Simulation summary

orthorhombic ScPdCu [Cmcm], neutral V_Pd defect, 36-site supercell / r²SCAN / electronic DOS in a window of about ±0.4 eV centered on the Fermi energy: 0.642 states/eV per atom